Computed values

r2SCAN+rVV10 run on hexagonal CuAlO2(10-10) deposited on CuInSe2(110) finished: work of separation = 0.511 J/m2, shortest nearest-neighbour distance across the interface = 1.99 Å, interface dipole barrier = -0.623 eV
r2SCAN+rVV10 run on IrO2(101) deposited on LuIr2(111) finished: work of separation = 4.93 J/m2, shortest nearest-neighbour distance across the interface = 2.04 Å, CPD = 1.31 eV
r2SCAN+rVV10 run on Ba2SnO4(001) deposited on ZnTe(110) finished: work of separation = 0.494 J/m2, shortest nearest-neighbour distance across the interface = 1.86 Å, interface dipole barrier = -2.92 eV
r2SCAN+rVV10 run on P4/nmm BiOI(001) on Pm-3m BaSnO3(100), fit 3 finished: work of separation = 0.321 J/m2, shortest nearest-neighbour distance across the interface = 3.33 Å, interface dipole barrier = -0.279 eV
r2SCAN+rVV10 run on SrGd2O4(100) deposited on Al5C3N(0001) finished: work of separation = 1.04 J/m2, shortest nearest-neighbour distance across the interface = 1.83 Å, interface dipole barrier = -2.16 eV
r2SCAN+rVV10 run on CaTi2O4(001) deposited on Ba2OTe(001) (remark: this method failed a lab check: work of separation) finished: work of separation = 0.541 J/m2
r2SCAN+rVV10 run on MgAl2O4(110) deposited on orthorhombic CaSnO3(001) finished: work of separation = 2.69 J/m2, shortest nearest-neighbour distance across the interface = 1.79 Å, interface dipole barrier = 0.398 eV
r2SCAN+rVV10 run on Nb2Se3(10-1) deposited on Ba2ZnBi2(010) (remark: this method failed a lab check: work of separation) finished: work of separation = 0.740 J/m2